Calculated properties

a free-standing (101) slab of monoclinic (P21/c) Hf0.5Zr0.5O2 with 8 cation layers (2 H2O adsorbed on each side of the slab per 41 Å² cell, alternating Hf and Zr cation planes) was studied in r²SCAN+rVV10 (remark: not checked against measurements), where its spacing between cation layers 1 and 2 (counted from the surface, mean of both faces) equals 1.585 Å, its spacing between cation layers 2 and 3 (counted from the surface, mean of both faces) equals 1.745 Å, its spacing between cation layers 3 and 4 (counted from the surface, mean of both faces) equals 1.666 Å and its spacing between cation layers 4 and 5 (counted from the surface, mean of both faces) equals 1.722 Å.